HfO2(001) (monoclinic, aminated, 3.8 bridging NH2 + 3.8 bridging OH per nm²), O atom (bonded to N of the surface) of reacted O3 (split into HO2 (with H from the slab, on Hf) and H2NO (with NH2 from the slab, with no bond to the surface)), coverage 0.95 × 10¹⁴ cm⁻²
functional: HSE06 ΔSCF on r2SCAN+rVV10 geometries
remark: its lab check passed, but had no case like this; the surface is metastable, as it has a lower form; other products may be lower; less sure, as electrons probably drifted into a level that the hole pulls down
O 1s BE (vs. E_vac of the adsorbate-free surface, one-point calibration to experiment): 537.39 eV
O 1s CLS relative to the substrate component: 2.70 eV

bare wurtzite ZnO(10-10), surface O atom (bonded to H and 3 Zn; level with the adsorbate-free surface's top heavy atom) beside reacted HCl (split into Cl (on Zn) and H (on O)), coverage 0.75 per nm²
functional: HSE06 ΔSCF on r2SCAN+rVV10 geometries
remark: its lab check passed, but had no case like this; other products may be lower
O 1s BE (vs. E_vac of the adsorbate-free surface, one-point calibration to experiment): 537.54 eV
O 1s CLS relative to the substrate component: 2.17 eV

hydroxylated α-cristobalite SiO2(101) (single silanols, 4.9 OH/nm²), O atom (in C3MnO3; bonded to C; one of 3 alike) of the adsorbed product of the step O-H* + Mn(MeCp)(CO)3 → O-Mn(CO)3* + MeCpH, coverage 0.61 × 10¹⁴ cm⁻²
functional: HSE06 ΔSCF on r2SCAN+rVV10 geometries
remark: its lab check passed, but had no case like this; the product may have lower forms
O 1s BE (vs. E_vac of the adsorbate-free surface, one-point calibration to experiment): 539.20 eV
O 1s CLS relative to the substrate component: 1.25 eV

GaN(0001) with 75% NH2 and 25% NH3 on the top-layer Ga sites, O atom (in C2H3O2, which has no bond to the surface; bonded to C; accepting 2 H bonds from N; one of 2 alike) of reacted acetic acid (split into C2H3O2 (with no bond to the surface) and H (on N)), coverage 0.95 × 10¹⁴ cm⁻²
functional: HSE06 ΔSCF on r2SCAN+rVV10 geometries
remark: its lab check passed, but had no case like this; the slab has an unscreened polarization field; the slab's own field lowers the top's lines by roughly 0.2 eV against the substrate's; other products may be lower
O 1s BE (vs. E_vac of the adsorbate-free surface, one-point calibration to experiment): 534.68 eV

OH- and H-passivated Si(100)-2×1 (one of each per dimer, OH lining one side of the row and H the other), O atom (in CH2O; bonded to C, and to Si of the surface) of reacted HCHO (inserted into a surface Si-Si bond), coverage 0.85 × 10¹⁴ cm⁻²
functional: HSE06 ΔSCF on r2SCAN+rVV10 geometries
remark: the surface is metastable, as it has a lower form; other products may be lower
O 1s BE (vs. E_vac of the adsorbate-free surface, one-point calibration to experiment): 536.23 eV

hydroxylated β-Ga2O3(010) (5.8 terminal OH/nm², 5.8 bridging OH/nm²), surface O atom (bonded to 2 H; accepting an H bond from O, donating an H bond to F; 0.2 Å below the adsorbate-free surface's top heavy atom) beside reacted HF (split into F (on Ga) and H2O (with OH from the slab, with no bond to the surface)), coverage 0.73 × 10¹⁴ cm⁻²
functional: PBEsol ΔSCF on r2SCAN+rVV10 geometries
remark: its lab check passed, but had no case like this; other products may be lower
O 1s BE (vs. E_vac of the adsorbate-free surface, one-point calibration to experiment): 538.88 eV
O 1s CLS relative to the substrate component: 3.11 eV

clean Ta(110), O atom (in CO; bonded to C, and to 2 Ta of the surface) of the adsorbed product of the step Mo(CO)6 → Mo(CO)5* + CO*, coverage 0.81 × 10¹⁴ cm⁻²
functional: RPBE ΔSCF on r2SCAN+rVV10 geometries
remark: its lab check passed, but had no case like this; the product may have lower forms
O 1s BE (vs. EF, one-point calibration to experiment): 531.68 eV

clean monoclinic ZrO2(001) surface, surface O atom (bonded to H and 2 Zr; donating an H bond to O; 0.1 Å above the adsorbate-free surface's top heavy atom) beside reacted acetylacetone (enol) (split into C5H7O2 (on Zr) and H (on O)), coverage 0.93 × 10¹⁴ cm⁻²
functional: HSE06 ΔSCF on r2SCAN+rVV10 geometries
remark: its lab check passed, but had no case like this; the surface is metastable, as it has a lower form; other products may be lower
O 1s BE (vs. E_vac of the adsorbate-free surface, one-point calibration to experiment): 537.04 eV
O 1s CLS relative to the substrate component: 1.36 eV

clean (101)-oriented anatase-type TiO2 surface, surface O atom (bonded to 2 Ti, and to Si of the adsorbate; 0.2 Å above the adsorbate-free surface's top heavy atom) beside reacted SiHCl3 (split into Cl2HSi (on O and Ti) and Cl (on Ti)), coverage 0.86 × 10¹⁴ cm⁻²
functional: PBEsol ΔSCF on r2SCAN+rVV10 geometries
remark: its lab check passed, but had no case like this; other products may be lower
O 1s BE (vs. E_vac of the adsorbate-free surface, one-point calibration to experiment): 536.85 eV
O 1s CLS relative to the substrate component: 1.18 eV

In2O3(111) (bixbyite, clean surface), O atom (bonded to H and C; donating an H bond to O) of intact adsorbed acetic acid, coverage 0.56 × 10¹⁴ cm⁻²
functional: PBEsol ΔSCF on r2SCAN+rVV10 geometries
remark: at best metastable, as a reacted form is lower
O 1s BE (vs. E_vac of the adsorbate-free surface, one-point calibration to experiment): 537.08 eV
O 1s CLS relative to the substrate component: 1.98 eV

amorphous Ta2O5 with 4.7 OH per nm², surface O atom (bonded to 2 Ta; 2.0 Å below the adsorbate-free surface's top heavy atom) beside the adsorbed product of the step O-Zr(C5H5)(NMe2)2* + H2O → O-Zr(C5H5)(NMe2)(OH)* + HNMe2 (earlier: ZrCp(NMe2)3 binds at O-H and loses NMe2 as HNMe2), coverage 0.79 per nm²
functional: PBEsol ΔSCF on r2SCAN+rVV10 geometries
remark: its lab check passed, but had no case like this; one small patch, and a learned potential made the glass; the surface is metastable, as it has a lower form; the product may have lower forms
O 1s BE (vs. E_vac of the adsorbate-free surface, one-point calibration to experiment): 534.76 eV
O 1s CLS relative to the substrate component: -0.59 eV

W(110)/a-Al2O3/W(110) stack with 6.2 extra O atoms per nm², O atom (bonded to 4 Al at 1.83 to 2.09 Å; 4.0 Å from the defect's centre; 3.8 Å into the amorphous Al2O3 from the electrode's outer plane) at an O vacancy (3.8 Å into the amorphous Al2O3 from the electrode's outer plane) in a stack
functional: LAK ΔSCF on r2SCAN geometries
remark: atoms' shifts narrowly missed their lab check; one small model of the interface; the stack has a lower, rebuilt form; includes a wider rearrangement of the stack; a lower structure may be missing; the oxide's binding energies are probably too high
Fermi-level-referenced O 1s binding energy (calibrated with one measured line): 532.65 eV

(2×2)-O_hcp/Ru(0001) at θ_O = 0.25, surface O atom (bonded to 2 Ru, and to C of the adsorbate; 0.4 Å above the adsorbate-free surface's top heavy atom) beside intact adsorbed CpH, coverage 0.99 × 10¹⁴ cm⁻²
functional: RPBE ΔSCF on r2SCAN+rVV10 geometries
remark: its lab check passed, but had no case like this; a bond of the surface opens
O 1s BE (vs. EF, one-point calibration to experiment): 530.70 eV

hydroxylated α-Al2O3(0001), with 15.3 bridging OH per nm², surface O atom (bonded to H and 2 Al, and to Mg of the adsorbate; level with the adsorbate-free surface's top heavy atom; one of 3 alike) beside intact adsorbed Mg(EtCp)2, coverage 0.73 per nm²
functional: r2SCAN ΔSCF on r2SCAN+rVV10 geometries
remark: its lab check passed, but had no case like this; partly dissociated, with a bond stretched by over 18%
O 1s BE (vs. E_vac of the adsorbate-free surface, one-point calibration to experiment): 536.02 eV
O 1s CLS relative to the substrate component: 1.78 eV
O 1s initial-state shift vs. the substrate line: 1.14 eV
screening component of the substrate-referenced oxygen 1s binding-energy shift: 0.64 eV

amorphous InGaZnO4 with 6.9 OH per nm², O atom (in C6H19N3OTa; bonded to H and Ta) of the adsorbed product of the step O-Ta(NMe2)4* + H2O → O-Ta(NMe2)3(OH)* + HNMe2 (earlier: Ta(NMe2)5 binds at O-H and loses NMe2 as HNMe2), coverage 0.86 per nm²
functional: PBEsol ΔSCF on r2SCAN+rVV10 geometries
remark: its lab check passed, but had no case like this; one small patch, and a learned potential made the glass; the surface is metastable, as it has a lower form; the product may have lower forms
O 1s BE (vs. E_vac of the adsorbate-free surface, one-point calibration to experiment): 536.25 eV
O 1s CLS relative to the substrate component: 1.61 eV

clean TiN(100), O atom (in C11H10Co2O5; bonded to C, and to Ti of the surface; O-C 1.19 Å, O-surface Ti 2.28 Å; one of 3 alike) of the adsorbed product of the step CCTBA → CO* + C11H10Co2O5* (CCTBA dissociates at its Co-C bond), coverage 0.86 × 10¹⁴ cm⁻²
functional: PBEsol ΔSCF on r2SCAN+rVV10 geometries
remark: its lab check passed, but had no case like this; the product may have lower forms
O 1s BE (vs. EF, one-point calibration to experiment): 532.95 eV